Computed values

BaBiBO4 (C2/m) by HSE06+BSE => lowest direct exciton binding energy 0.718 eV, energy of the lowest optically active exciton 3.752 eV, refractive index at 589 nm including excitonic effects 2.173
RuLuNaH<sub>6</sub> (F-43m), +4.5% shear strain between [110] and [001] by HSE06+BSE (remark: doubtful) => lowest direct exciton binding energy 0.527 eV, refractive index at 589 nm including excitonic effects 2.473
AlN (R3m), at 7.5 GPa by HSE06+BSE (remark: doubtful: the reference from which the result counts may be unsound) => lowest direct exciton binding energy 0.435 eV; vs expt.: AlN (wurtzite, P63mc) at ambient pressure: exciton binding energy 53 meV, or 0.053 eV (polarization-resolved photoluminescence)
tetragonal YOF, +4.5% shear strain between [110] and [001] by HSE06+BSE => lowest direct exciton binding energy 0.996 eV, energy of the lowest optically active exciton 6.127 eV, refractive index at 589 nm including excitonic effects 1.894; vs expt.: unstrained YOF (tetragonal, P4/nmm): refractive index 1.728 (at 589 nm, middle principal value)
Sr<sub>2</sub>TeF<sub>2</sub> (I4/mmm) by HSE06+BSE => lowest direct exciton binding energy 0.515 eV, energy of the lowest optically active exciton 2.870 eV, refractive index at 589 nm including excitonic effects 2.377
Ta<sub>2</sub>O<sub>5</sub> (Cmmm) by HSE06+BSE => lowest direct exciton binding energy 0.451 eV, refractive index at 589 nm including excitonic effects 2.328; vs expt.: Ta2O5 (phase not stated): refractive index 2.28 (at 400 nm)
BaSO<sub>3</sub> (P2<sub>1</sub>/m) by HSE06+BSE => lowest direct exciton binding energy 1.259 eV, energy of the lowest optically active exciton 4.670 eV, refractive index at 589 nm including excitonic effects 1.835
AgMgCl<sub>3</sub> (R-3), +4.5% biaxial strain in the (0001) plane, other dimensions held by HSE06+BSE => lowest direct exciton binding energy 0.774 eV, energy of the lowest optically active exciton 3.896 eV, refractive index at 589 nm including excitonic effects 1.921
TeO<sub>2</sub> (Fdd2), +3% biaxial strain in the (001) plane, other dimensions held by HSE06+BSE => lowest direct exciton binding energy 0.507 eV, energy of the lowest optically active exciton 4.348 eV, refractive index at 589 nm including excitonic effects 2.340; vs expt.: unstrained TeO2 (P41212): refractive index 2.35
Cd<sub>2</sub>BaF<sub>6</sub> (Immm) by HSE06+BSE => lowest direct exciton binding energy 0.951 eV, refractive index at 589 nm including excitonic effects 1.665
WOF4 (I4) by HSE06+BSE => lowest direct exciton binding energy 3.307 eV, energy of the lowest optically active exciton 4.145 eV, refractive index at 589 nm including excitonic effects 1.769
TaNa<sub>7</sub>O<sub>6</sub> (R3) by HSE06+BSE => lowest direct exciton binding energy 0.925 eV, energy of the lowest optically active exciton 3.714 eV, refractive index at 589 nm including excitonic effects 1.923
Ti<sub>2</sub>PbMgO<sub>6</sub> (Pmm2) by HSE06+BSE => lowest direct exciton binding energy 0.746 eV, energy of the lowest optically active exciton 3.907 eV, refractive index at 589 nm including excitonic effects 2.266
M'-TaLuO<sub>4</sub>, +1.2% biaxial strain in the (100) plane by HSE06+BSE (remark: doubtful) => lowest direct exciton binding energy 1.065 eV, energy of the lowest optically active exciton 5.300 eV, refractive index at 589 nm including excitonic effects 2.187
GeS<sub>2</sub> (P3<sub>1</sub>21) by HSE06+BSE => lowest direct exciton binding energy 0.368 eV, energy of the lowest optically active exciton 2.708 eV, refractive index at 589 nm including excitonic effects 2.804; vs expt.: GeS2 (amorphous): refractive index 2.2 (at 589 nm)
wurtzite BeO (P63mc) by HSE06+BSE => lowest direct exciton binding energy 0.651 eV, energy of the lowest optically active exciton 8.882 eV, refractive index at 589 nm including excitonic effects 1.767; vs expt.: exciton binding energy 175 meV, or 0.175 eV (wurtzite), refractive index 1.719 (hexagonal, 293 K)
CsHO (Cmc2<sub>1</sub>) by HSE06+BSE => lowest direct exciton binding energy 0.642 eV, refractive index at 589 nm including excitonic effects 1.789
Ba2HgO2Br2 (C2/m), +2.4% uniaxial strain along [001] by HSE06+BSE => lowest direct exciton binding energy 1.351 eV, energy of the lowest optically active exciton 4.529 eV, refractive index at 589 nm including excitonic effects 2.079
CsPbCO3F (P-6m2) by HSE06+BSE => lowest direct exciton binding energy 0.707 eV, refractive index at 589 nm including excitonic effects 2.024
Sc<sub>2</sub>AgRbS<sub>4</sub> (P-6m2) by HSE06+BSE => lowest direct exciton binding energy 0.379 eV, refractive index at 589 nm including excitonic effects 2.828
BeCN<sub>2</sub> (I-4m2), +4.5% biaxial strain in the (001) plane, other dimensions held by HSE06+BSE => lowest direct exciton binding energy 1.144 eV, refractive index at 589 nm including excitonic effects 1.975
LuO<sub>2</sub> (C2/m) by HSE06+BSE (remark: doubtful) => lowest direct exciton binding energy 1.605 eV, energy of the lowest optically active exciton 4.328 eV, refractive index at 589 nm including excitonic effects 2.059
SnBi<sub>2</sub>SrO<sub>6</sub> (R3), at 4 GPa by G0W0+BSE => lowest direct exciton binding energy 0.406 eV, energy of the lowest optically active exciton 4.033 eV, refractive index at 589 nm including excitonic effects 2.516
GaTaO4 (F-43m) by HSE06+BSE => lowest direct exciton binding energy 1.898 eV, energy of the lowest optically active exciton 4.745 eV, refractive index at 589 nm including excitonic effects 1.579